{"compound": "4H-SiC", "system": "Mg_Si–P_Si complex, 4H polytype, charge 0, spin 1/2, on the quasi-cubic site of Si and the quasi-cubic site of Si, about C1 symmetry, nucleus: Mg with 4 C at 2.06 to 2.19 Å, part of the defect, 2.19 Å from the atom with the most spin", "method": "HSE06", "remark": "the isotropic part lacks core polarization", "isotropic part of the ²⁵Mg hyperfine tensor [MHz]": 5.54, "anisotropic ²⁵Mg hyperfine coupling constant b (A∥ = a + 2b) [MHz]": -3.22}
{"compound": "MgO", "system": "Rh_Mg center, charge 0, spin 1/2, about D4h symmetry, nucleus: Mg with 6 O at 1.98 to 2.12 Å, 4.26 Å from the atom with the most spin, mean of 2 alike", "method": "r²SCAN on HSE06 geometries", "remark": "the isotropic part lacks core polarization", "isotropic part of the ²⁵Mg hyperfine tensor [MHz]": -5.21, "anisotropic ²⁵Mg hyperfine coupling constant b (A∥ = a + 2b) [MHz]": -0.47}